First-principles data

formula & space group & theory & near-Fermi-level density of states (DOS, window half-width ≈ 0.2 eV) [states/eV per atom] \\
\hline
TiSnTaS6 (titanium tin tantalum sulfide) & P3m1, No. 156 & optB88-vdW & 0.293 \\